DFT results

beta-SiC, B_Si–O_C pair | r2SCAN meta-GGA | lowest energy found relative to the nearest pair (charge +1, 3.61 Å apart): 1.63 eV
c-In2O3, Hf_In–Zr_In pair | r2SCAN meta-GGA | lowest energy found relative to the nearest pair (charge +2, 5.08 Å apart): 0.00 eV | lowest energy found relative to the nearest pair (charge +2, 5.13 Å apart): -0.01 eV